First-principles data

| Compound | Space group | Case | Functional | Remark | Result |
|---|---|---|---|---|---|
| epi-Si0.75Ge0.25 on (001) Si with no strain relaxation | - | Si atom (bonded to 3 Si at 2.35 Å and 1 Ge at 2.39 Å; 2.4 Å from the defect's centre; 7.6 Å into the Si0.75Ge0.25 from the other interface) at interstitial H (charge -1; 7.8 Å into the Si0.75Ge0.25 from the interface) in a stack | PBEsol ΔSCF on HSE06 geometries | atoms' shifts narrowly missed their lab check; one small model of the interface; the frozen core made Si's shifts 12% too large in test molecules | Si 2p binding energy shift referenced to the average in the interior of defect-free Si0.75Ge0.25 -0.28 eV; initial-state contribution to the Si 2p core-level shift relative to the mean line position inside defect-free Si0.75Ge0.25 -0.27 eV; total Si 2p BE shift minus its initial-state part (ref. mean line inside defect-free Si0.75Ge0.25) -0.01 eV |
| nitrided SiO2/Si(001) | - | Si atom (bonded to 1 O at 1.64 Å and 3 Si at 2.35 to 2.41 Å; bonded to the added O; 1.3 Å into the Si from the interface) at a Si dangling bond (backed by three Si) with added OH (charge 0; 0.1 Å into the Si from the interface) in a stack | HSE06 ΔSCF | atoms' shifts narrowly missed their lab check; one small model of the interface; the frozen core made Si's shifts 12% too large in test molecules | ΔE_B(Si 2p) referenced to the mean E_B inside the Si without the defect 0.77 eV |
| zircon-type hafnium silicate | - | Si_Hf–H_i, charge +1, atom: Si with 5 O at 1.69 to 1.96 Å and 1 Si at 2.53 Å, part of the defect | PBEsol ΔSCF on r2SCAN geometries | such values missed their lab check; the frozen core may make Si's shifts 10 to 20% too large | ΔE_B(Si 2p) relative to the perfect crystal 2.47 eV |
| Hf0.5Zr0.5O2/SiO2/(001) Si heterostructure | - | Si atom (bonded to 4 O at 1.62 to 1.75 Å; 2.5 Å from the defect's centre; 1.7 Å into the amorphous SiO2 from the Si/SiO2 interface at the channel's lower face) at an O vacancy (charge +2; 1.7 Å into the amorphous SiO2 from the SiO2/Hf0.5Zr0.5O2 interface nearest the channel's lower face) in a stack | HSE06 ΔSCF | atoms' shifts narrowly missed their lab check; one small model of the interface; the frozen core made Si's shifts 12% too large in test molecules; not converged with the cell's size | Si 2p CLS vs. the same atom with the defect absent 0.82 eV |
| model 2 of the amorphous SiO2/amorphous InGaZnO4 heterostructure | - | Si atom (bonded to 3 O at 1.60 to 1.63 Å and 1 N at 1.74 Å; bonded to the added N; 3.3 Å into the amorphous SiO2 from the interface) at an O vacancy with added N (charge +1; 1.6 Å into the amorphous SiO2 from the interface) in a stack | HSE06 ΔSCF | atoms' shifts narrowly missed their lab check; one small model of the interface; the frozen core made Si's shifts 12% too large in test molecules | Si 2p CLS vs. the same atom with the defect absent 1.10 eV |
| hexagonal boron nitride | - | B_N–Si_B, at the measured lattice, charge +1, atom: Si with 3 N at 1.70 to 1.92 Å and 1 B at 1.85 Å, part of the defect | PBEsol ΔSCF on r2SCAN geometries | such values missed their lab check; the frozen core may make Si's shifts 10 to 20% too large | Si 2p binding energy minus that of silicon substituting for boron in charge state +1 -0.88 eV |
| SiO2 on polar 4H-SiC surfaces | - | Si atom (bonded to 3 C at 2.13 to 2.18 Å and 3 Si at 2.49 to 2.56 Å; 1.2 Å from the defect's centre; 3.4 Å into the 4H-SiC from the interface at the Si face (0001) of 4H-SiC) at a C vacancy (charge -2; 3.8 Å into the 4H-SiC from the interface at the Si face (0001) of 4H-SiC) in a stack | PBEsol ΔSCF on HSE06 geometries | atoms' shifts narrowly missed their lab check; one small model of the interface; the frozen core made Si's shifts 12% too large in test molecules | Si 2p CLS vs. the same atom with the defect absent -1.28 eV; initial-state Si 2p binding energy shift relative to the same atom in the defect-free structure -0.77 eV; contribution of final-state screening to the silicon 2p XPS shift compared with the same atom without the defect -0.51 eV |
| cubic yttrium oxide | - | Ge_Y–Si_Y, charge +2, on the Y site with 6 O at 2.25 to 2.33 Å, atom: Si with 4 O at 1.66 to 1.69 Å, part of the defect | HSE06 ΔSCF on r2SCAN geometries | such values missed their lab check; the frozen core may make Si's shifts 10 to 20% too large | Si 2p binding energy minus that of silicon substituting for yttrium in charge state +1 0.03 eV |
| wurtzite gallium nitride | P63mc | Ca_Ga–Si_Ga, charge 0, atom: Si with 4 N at 1.72 to 1.80 Å, part of the defect | HSE06 ΔSCF on r2SCAN geometries | such values missed their lab check; the frozen core may make Si's shifts 10 to 20% too large | Si 2p binding energy minus that of silicon substituting for gallium in charge state +1 -0.58 eV |
| 4H-silicon carbide | P63mc | F_C–Si_C, 4H polytype, charge +1, on the C site with 4 Si at 1.89 Å, atom: Si with 4 Si at 2.17 to 2.21 Å, part of the defect | PBEsol ΔSCF on r2SCAN geometries | such values missed their lab check; the frozen core may make Si's shifts 10 to 20% too large | Si 2p core-level binding energy shift relative to the average over Si sites in the perfect crystal -2.15 eV |
| La-doped HfO2/SiO2 dielectric stack on the (001) surface of silicon | - | Si atom (bonded to 2 O at 1.63 to 1.65 Å and 2 Si at 2.36 to 2.38 Å; bonded to the added O; 0.4 Å into the Si from the Si/SiO2 interface at the channel's lower face) at a Si dangling bond (backed by two Si and one O) with added OH (charge 0; 0.7 Å into the amorphous SiO2 from the Si/SiO2 interface at the channel's lower face) in a stack | r2SCAN ΔSCF on HSE06 geometries | atoms' shifts narrowly missed their lab check; one small model of the interface; the frozen core made Si's shifts 12% too large in test molecules | Si 2p CLS vs. the same atom with the defect absent 0.46 eV |
| Si3N4 on Si(111) | - | Si atom (bonded to 4 N at 1.69 to 1.90 Å; 3.3 Å from the defect's centre; 1.4 Å into the amorphous Si3N4 from the interface) at an N vacancy (charge +1; 1.2 Å into the amorphous Si3N4 from the interface) in a stack | r2SCAN ΔSCF on HSE06 geometries | atoms' shifts narrowly missed their lab check; one small model of the interface; atoms move off their sites; the frozen core made Si's shifts 12% too large in test molecules | Si 2p CLS vs. the same atom with the defect absent 0.80 eV |
| monoclinic zirconia | P21/c | Ge_Zr–Si_Zr, charge -2, atom: Si with 4 O at 1.62 to 1.69 Å, part of the defect | HSE06 ΔSCF on r2SCAN geometries | such values missed their lab check; the frozen core may make Si's shifts 10 to 20% too large | Si 2p binding energy minus that of silicon substituting for zirconium in charge state 0 -0.79 eV |